First-principles data

| formula | symmetry | method | remark | energy of mixing ΔE_mix (reference states: CdSiGeO5 and ZnSiGeO5, both in space group C2/c) [meV per atom] |
|---|---|---|---|---|
| Cd1 Ge2 O10 Si2 Zn1 | No. 5 | r2SCAN+D3(BJ) | doubtful: it includes the strain energy of another functional's geometry | 32.41 |